Computed values

Si incorporated on the In sublattice in a sheet of InSe (site fraction 1/18) was studied in PBE (remark: doubtful), where its work function equals 4.05 eV.

Within LDA, orthorhombic CoH₃Zr(100) surface (Cmcm) (film thickness 3.5 Å) is found to have a work function of 4.04 eV.